Simulation summary

When Pt4In (space group I4/m) is calculated with HISS, the density of states within about 0.2 eV of the Fermi level is 0.611 states/eV per atom.
When the (0001) surface of FeCo4 (space group R-3m) (4.0 Å film) is calculated with BEEF-vdW, the density of states within about 0.2 eV of the Fermi level is 1.357 states/eV per atom, the spin polarisation near the Fermi level is -81.58 % and the largest spin moment on one atom is 2.763 μB.